Crystal, System, Method, Remark, Stable charge across the gap of amorphous In2O3 [e]
oxygen vacancy near the a-HfO₂/a-In₂O₃ interface, "a-In₂O₃ side, 6.5 Å from interface 1, site with 4 In nearest neighbors", HSE, one site in one model; shallow levels aren't counted; a lower structure may be missing, 2